Simulation summary

- the reaction Ni(EtCp)* + H* → Ni* + EtCpH* on Ni-terminated δ-Ni2Si(100) (axes b < a < c), EtCpH: 1-ethylcyclopentadiene: optB88-vdW//rev-vdW-DF2 (remark: this method puts whole depositions too far uphill) ΔE_rxn (species adsorbed separately) -0.07 eV
- transformation of surface-bound Ti(NH3)Cl3 into surface-bound Ti(HCl)(NH2)Cl2 on the nitrogen/titanium-terminated (100) face of TiN: harmonic transition-state theory on r2SCAN+rVV10//rev-vdW-DF2 (remark: the same calculation in rev-vdW-DF2 missed its lab check on barriers; further bonds break past the saddle) 200 °C forward rate constant, log10(k/s⁻¹) -4.1, 300 °C forward rate constant, log10(k/s⁻¹) -1.0, 400 °C forward rate constant, log10(k/s⁻¹) 1.1, lg(k_rev/s⁻¹) at 300 °C 8.8
- amorphous 1:4:1 indium-gallium-zinc oxide, O atom (bonded to 1 In and 2 Ga; 3.22 Å from the defect) at interstitial H (charge +1; as a hydroxyl; nearest metals Ga at 2.3 Å, Zn at 2.5 Å, Ga at 2.5 Å, Ga at 2.5 Å and Zn at 2.8 Å): r2SCAN (remark: not checked against measurements; a learned potential made the glass; without the cell's charged background, about 0.2 eV higher per unit of positive charge; with the core hole its sign may differ) initial-state contribution to the O 1s binding energy shift from the average over O atoms in the defect-free film -0.56 eV, initial-state O 1s core-level binding energy shift relative to the same atom in the defect-free structure 0.14 eV
- gas-phase dissociation OEt → C2H5 + O, parent molecule: ethoxyl radical: r2SCAN-D4//ωB97X-D3(BJ) (remark: not checked against measurements; a structure keeps a stray imaginary mode) bond cleavage energy at 0 K 3.98 eV
- amorphous 4:1:1 indium-gallium-zinc oxide, O atom (bonded to 3 In and 1 Ga; 3.12 Å from the defect) at an O vacancy holding one H (charge -1; as H on metal; the missing O was bonded to 3 In and 1 Zn; nearest metals Ga at 1.7 Å, In at 1.7 Å, In at 2.5 Å, In at 2.9 Å and Zn at 3.2 Å): r2SCAN (remark: not checked against measurements; a learned potential made the glass; metals trap two of the electrons, and in HSE06 such forms are almost never as stable as charge +1; without the cell's charged background, about 0.2 eV higher per unit of positive charge; with the core hole its sign may differ) initial-state contribution to the O 1s binding energy shift from the average over O atoms in the defect-free film 0.19 eV, initial-state O 1s core-level binding energy shift relative to the same atom in the defect-free structure 0.05 eV
- a free-standing (-201) film of 6 cation layers cut from β (C2/m) Ga2O3, indexed on a 12.2 × 3.0 × 5.8 Å cell, in-plane lattice relaxed, with areas as cut, bare: one-shot HSE06 on r2SCAN+rVV10 orbitals and geometries (remark: not checked against measurements; the k-mesh can miss a band edge) E_ea relative to the bulk conduction-band edge (mean of both sides) 5.02 eV
- outward diffusion of N at the Al-terminated θ-CuAl2(001) surface, the most weakly bound atom of an adsorbed layer of 5.5 N atoms/nm² (4 per cell), with the others left on the surface, from its most stable site up to 2.15 Å deep to that on the surface: RPBE + harmonic transition-state theory on rescaled rev-vdW-DF2 geometries and vibrations (remark: not checked against measurements; a whole plane shifted sideways, so it may depend on the slab's size; the saddle leads to a state with a displaced host atom) rate constant at 200 °C expressed as log₁₀(k/s⁻¹) 3.7, rate constant at 300 °C expressed as log₁₀(k/s⁻¹) 5.4, rate constant at 400 °C expressed as log₁₀(k/s⁻¹) 6.5
- elementary step W(OH)Cl4* + H* → WCl4* + H2O* on W(110): r2SCAN+rVV10//rev-vdW-DF2 (remark: this method puts whole depositions too far uphill) ΔE_rxn (species adsorbed separately) 0.89 eV
- antipolar orthorhombic (Pbca) HfO2 with Fe on 18.8% of the cation sites and compensating vacancies on 4.69% of the O sites, stress-free, one quasi-random Hf26Fe6O61 cell: HSE06 on r2SCAN+rVV10 geometries (remark: not checked against measurements) computed energy band gap (counting any defect levels) 3.38 eV
- amorphous Ga-Zn mixed oxide with a molar Ga-to-Zn ratio of 2:1, Zn atom (bonded to 4 O; 3.70 Å from the defect) at interstitial H (charge -1; as H on metal; nearest metals Ga at 1.6 Å, Ga at 2.1 Å, Ga at 2.9 Å, Zn at 3.1 Å and Zn at 3.2 Å): HSE06 on r2SCAN geometries (remark: such values missed their lab check; a learned potential made the glass; usually not the lowest form at this charge; includes a lasting rearrangement of the glass) ⁶⁷Zn C_Q -25.0 MHz
- H2O + Hf(OH)3(OAl(OH)2(H2O)) → Al(OH)3(H2O) + Hf(OH)4 (in water), pure water as a continuum only, non-dissociated solutes at 1 mol/L: r2SCAN-D4/SMD//B3LYP-D4 (remark: checked against only a few measurements) reaction Gibbs energy Δ_rG at 25 °C 16.1 kJ/mol
- bare Ru(0001), reaction C5H14NSi* + H2O → SiMe3(NMe2) + OH* at a full inhibitor layer of (dimethylamino)trimethylsilane (bound by SiMe3(NMe2) → SiC5H14N* + ½ H2; 1.9 per nm²), 1.57 nm² cell, gas at 10 Pa: transition-state theory on optB88-vdW//r2SCAN+rVV10 (remark: r2SCAN+rVV10 missed its lab check on layers' densities and losses; the loss may only thin the layer) base-10 logarithm of the per-site net rate in s⁻¹ at 150 °C, assuming no competing reactions -3.2, base-10 logarithm of the per-site net rate in s⁻¹ at 250 °C, assuming no competing reactions -2.3, base-10 logarithm of the per-site net rate in s⁻¹ at 350 °C, assuming no competing reactions -1.6, base-10 logarithm of the per-site net rate in s⁻¹ at 450 °C, assuming no competing reactions -1.1
- a-Si3N4 with 4.3 NH2/nm² and 4.3 NH/nm², etch step (*N)2SiF2 + HF(g) → (*N)SiF3 + *NH (HF breaking the Si-N back bond, with a neighbouring group of the surface as the proton's relay; once the site has reacted with 1 HF; the site also has a dative bond to *NH), at the Si that starts bonded to F at 1.64, F at 1.68, N at 1.86, N at 1.96 and N at 1.97 Å, whose 1.86 Å bond breaks, 1.16 nm² cell: r2SCAN+rVV10 (remark: this method missed its lab check on barriers; its edge-sharing tetrahedra may be unusually reactive; one patch of a glass that a learned potential made; one site of one small amorphous model; other bonds change too; the surface is metastable, as it has a lower form) E_a,rev 4.37 eV
- amorphous In-Zn oxide (In:Zn = 1:3), Zn atom (bonded to 4 O; 2.39 Å from the defect) at interstitial H (charge -1; as a hydroxyl; nearest metals Zn at 2.4 Å, Zn at 2.4 Å, In at 2.5 Å, In at 2.6 Å and Zn at 3.4 Å): r2SCAN (remark: such values missed their lab check; a learned potential made the glass; it may ionize in a larger cell; metals trap two of the electrons, and in HSE06 such forms are almost never as stable as charge +1) ⁶⁷Zn C_Q 10.8 MHz, quadrupole asymmetry parameter η 0.51
- GaPd [P2_13, no. 198], relaxed using the r2SCAN functional: r2SCAN + Boltzmann transport with a constant mean free path (remark: not checked against measurements) Δρ_⊥/ρ_0 (orbital, averaged over three axes, Bλ = 100 T·nm) 1.7 %, Δρ_⊥/ρ_0 (orbital, averaged over three axes, Bλ = 1000 T·nm) 64 %, orbital LMR at B × MFP = 100 T nm (mean of three axes) 0.68 %, orbital LMR at B × MFP = 1000 T nm (mean of three axes) 16 %
- (10-14)-oriented MnCl2 surface, reaction Mn(hfac)2* → Mn vacancy + Mn(hfac)2(g) at a top Mn atom (originally bonded to 5 Cl), surface unit cell of 1.58 nm²: RPBE//r2SCAN+rVV10 (remark: not checked against measurements) energy to desorb the etch product -0.65 eV